Compound  Symmetry  System  Method  Result  experiment
rocksalt ScP  -  -  DFT-PBEsol  bulk elastic modulus 104 GPa  -
alpha-Mg₃Sb₂  -  -  PBE+D3(BJ)  E_f -0.37 eV per atom  formation enthalpy -300 kJ/mol (hexagonal, 298 K)
θ-Al2O3  C2/m  +4.5% uniaxial strain along [010]  PBE0@PBE  computed direct band gap 6.915 eV  unstrained Al2O3 (α, R-3c): band gap 8.8 eV (300 K)
Pb₂HgH₆  I4/mmm  -  DFT (r2SCAN)  ρ 9.127 g/cc; average nearest-neighbour interatomic distance 2.106 Å; lattice parameter a 4.292 Å; cell length c 12.27 Å; average Pb-site bond length (4 nearest neighbors) 2.335 Å  -